Calculated properties

LDA run on As1 Ge1 Se1 [Pnna], isolated sheet, number of layers: 2 finished: E_vac − E_CBM = 4.24 eV
HSE06@PBE run on In3Se2S [Cm], sheet, 1 layer (remark: doubtful) finished: E_vac − E_CBM = 4.06 eV